Computed values

[r2SCAN] Mn3Pd4Ge (space group I4/mmm): plasma frequency = 3.38 eV, rms Fermi velocity = 4.61 ×10⁵ m/s, resistivity times mean free path = 21.9 ×10⁻¹⁶ Ω m², lowest plasma frequency = 3.12 eV, highest plasma frequency = 3.51 eV, resistivity times mean free path along best axis = 19.9 ×10⁻¹⁶ Ω m²
[r2SCAN] NaAmO2 (space group I41/amd): plasma frequency = 1.95 eV, rms Fermi velocity = 2.40 ×10⁵ m/s, resistivity times mean free path = 31.9 ×10⁻¹⁶ Ω m², lowest plasma frequency = 1.08 eV, highest plasma frequency = 2.26 eV, resistivity times mean free path along best axis = 24.2 ×10⁻¹⁶ Ω m²
[r2SCAN] FeIr5 (space group P-62m): plasma frequency = 3.52 eV, rms Fermi velocity = 2.41 ×10⁵ m/s, resistivity times mean free path = 10.9 ×10⁻¹⁶ Ω m², lowest plasma frequency = 2.79 eV, highest plasma frequency = 3.83 eV, resistivity times mean free path along best axis = 9.77 ×10⁻¹⁶ Ω m²
[r2SCAN] Nb3VGa2C2 (space group P3m1): plasma frequency = 3.65 eV, rms Fermi velocity = 3.87 ×10⁵ m/s, resistivity times mean free path = 16.0 ×10⁻¹⁶ Ω m², lowest plasma frequency = 2.08 eV, highest plasma frequency = 4.22 eV, resistivity times mean free path along best axis = 12.6 ×10⁻¹⁶ Ω m²
[r2SCAN] Ta3Mn8Zn (space group P3m1): plasma frequency = 1.46 eV, rms Fermi velocity = 1.31 ×10⁵ m/s, resistivity times mean free path = 34.0 ×10⁻¹⁶ Ω m², lowest plasma frequency = 0.99 eV, highest plasma frequency = 2.10 eV, resistivity times mean free path along best axis = 18.1 ×10⁻¹⁶ Ω m²
[r2SCAN] Ta5AlSi2 (space group I4/mcm): plasma frequency = 2.65 eV, rms Fermi velocity = 4.65 ×10⁵ m/s, resistivity times mean free path = 34.0 ×10⁻¹⁶ Ω m², lowest plasma frequency = 2.45 eV, highest plasma frequency = 3.02 eV, resistivity times mean free path along best axis = 27.3 ×10⁻¹⁶ Ω m²
[r2SCAN] HfTi2Ge (space group Cmcm): plasma frequency = 3.35 eV, rms Fermi velocity = 3.28 ×10⁵ m/s, resistivity times mean free path = 15.8 ×10⁻¹⁶ Ω m², lowest plasma frequency = 1.93 eV, highest plasma frequency = 4.05 eV, resistivity times mean free path along best axis = 10.8 ×10⁻¹⁶ Ω m²
[r2SCAN] TaRhPd (space group Cmcm): plasma frequency = 3.36 eV, rms Fermi velocity = 4.93 ×10⁵ m/s, resistivity times mean free path = 23.0 ×10⁻¹⁶ Ω m², lowest plasma frequency = 1.58 eV, highest plasma frequency = 4.52 eV, resistivity times mean free path along best axis = 12.2 ×10⁻¹⁶ Ω m²